{"compound": "diamond cubic Si", "space_group": "Fd-3m", "system": "Ag on Si's site, charge -1, spin 1, about C3v symmetry, nucleus: Si with 3 Si at 2.32 Å and 1 Ag at 2.41 Å, 2.41 Å from the atom with the most spin", "method": "PBEsol on HSE06 geometries", "remark": "the ground state is unsure; rough, as it's sensitive to the k-mesh; the isotropic part lacks core polarization", "isotropic HFCC of ²⁹Si [MHz]": 8.28, "axial component b of the ²⁹Si hyperfine tensor (A∥ = a + 2b) [MHz]": 0.27}